DFT results

Task: estimate the B3LYP-D4/C-PCM result for Al(OH)2(H2O)-PH2 dissolved in water (before the bond indicated by the dash is attacked).
Answer: Al-P bond distance (bond to the leaving group) 2.360 Å